| Compound | Symmetry | Functional | Result |
|---|---|---|---|
| La3Ni2Ga4 | C2/m | r²SCAN | EFG V_zz (Ni) 8.73 ×10²¹ V/m²; η_Q(Ni) 0.07; modulus of the nickel nuclear quadrupole coupling e²Qq/h 34.2 MHz; highest pure quadrupole resonance frequency of nickel 17.1 MHz |
| UTcNi2 | P4/mmm | r²SCAN | EFG V_zz (Tc) -13.6 ×10²¹ V/m²; η_Q(Tc) 0.00; modulus of the technetium nuclear quadrupole coupling e²Qq/h 42.6 MHz; highest pure quadrupole resonance frequency of technetium 7.10 MHz; EFG V_zz (Ni) -4.95 ×10²¹ V/m²; η_Q(Ni) 0.24 |
| Zr2CTe | R3m | r²SCAN | EFG V_zz (C) 0.05 ×10²¹ V/m²; η_Q(C) 0.00; EFG V_zz (Te) 9.28 ×10²¹ V/m²; η_Q(Te) 0.00 |
| AlSBr | Pca21 | r2SCAN+rVV10 | EFG V_zz (Al) -1.65 ×10²¹ V/m²; η_Q(Al) 0.01; modulus of the aluminum nuclear quadrupole coupling e²Qq/h 5.84 MHz; highest pure quadrupole resonance frequency of aluminum 1.75 MHz; EFG V_zz (S) -8.05 ×10²¹ V/m²; η_Q(S) 0.10 |